DFT results

zincblende GaAs, Cl dopant on an As site (Cl<sub>As</sub>), neutral, Cl relaxed off-center
functional: DFT-HSE06
remark: rough, as an atom is too loosely held to be harmonic
smallest eigenvalue of the on-site force-constant matrix of Cl: 0.9 eV/Å²
intermediate principal value of the onsite force-constant tensor Φ<sub>ii</sub> of the chlorine atom: 4.0 eV/Å²
on-site IFC of Cl (stiffest axis): 5.9 eV/Å²

reaction Ru(EtCp)* → Ru(cyclo[C(CHCH3)CHCHCHCH])* + H* on Ru(0001)
functional: r2SCAN+rVV10//rev-vdW-DF2
remark: the same calculation in rev-vdW-DF2 missed its lab check
transition-state energy relative to the adsorbed reactant: 0.71 eV

gas-phase dissociative ionization e⁻ + HfCl3(OPh) → HfCl3⁺ + OPh + 2 e⁻
functional: r2SCAN-D4//ωB97X-D3(BJ)
remark: not checked against measurements
thermodynamic threshold (T = 0 K): 12.22 eV

non-crystalline In–Ga–Zn oxide with [In]:[Ga]:[Zn] = 1:1:4, In atom (with a share of the trapped electrons; neighbours O at 2.10, 2.12, 2.13, 2.28 and 2.44 Å; nearest metal In at 3.20 Å; 2.17 Å from the defect) at an O vacancy (charge 0; the missing O was bonded to 2 In and 2 Zn; nearest metals In at 1.8 Å, In at 2.2 Å, Zn at 2.4 Å, Zn at 3.0 Å and Zn at 3.4 Å)
functional: LAK ΔSCF on r2SCAN geometries
remark: not checked against measurements; a learned potential made the glass; it may ionize in a larger cell
indium 3d core-level binding energy minus its mean value in the film without defects: -0.41 eV

decomposition of surface-bound NH<sub>2</sub>NH to surface-bound NH<sub>2</sub>N and hydrogen adatom on Mo(321)
functional: harmonic transition-state theory on r2SCAN+rVV10//rev-vdW-DF2
remark: the same calculation in rev-vdW-DF2 missed its lab check on barriers
log10(k<sub>f</sub>/s⁻¹) at 200 °C: 5.7
log10(k<sub>f</sub>/s⁻¹) at 300 °C: 7.1
log10(k<sub>f</sub>/s⁻¹) at 400 °C: 8.0
lg(k<sub>rev</sub>/s⁻¹) at 300 °C, site-normalised, unit coverages: -0.7

cyclo[CCH<sub>2</sub>CH<sub>2</sub>CHCHCH<sub>2</sub>CH<sub>2</sub>CH](ads) → cyclo[CCH<sub>2</sub>CH<sub>2</sub>CHCHCHCH<sub>2</sub>CH](ads) + H(ads) on the Al-terminated (001) surface of θ-CuAl<sub>2</sub>
functional: r2SCAN+rVV10//rev-vdW-DF2
remark: the same calculation in rev-vdW-DF2 missed its lab check
transition-state energy relative to the adsorbed reactant: 1.35 eV

the 180° domain wall on (100) in polar orthorhombic (Pca21) Hf0.5Zr0.5O2, with the tetragonal pattern kept and the polar layers in register, cations ordered in planes that alternate along b
functional: DFT-r2SCAN
remark: not checked against measurements
domain wall formation energy (DWE): 220.2 mJ/m²
barrier for rigid one-step wall motion, O staying in its cation tetrahedron: 96.8 mJ/m²
polarization discontinuity across the wall, O retained in its cation tetrahedron: 104.1 μC/cm²

Al on Hf's site in a stack of monoclinic HfO<sub>2</sub>(010) between W(110) electrodes, site 3.0 Å from the electrode's outer plane (interface 1), 5 O neighbours, 9.4×10¹³ /cm²
functional: DFT-HSE06
remark: one site in one model; only its sign was checked against measurements
electron injection barrier shift (positive = EWF increase): 0.06 eV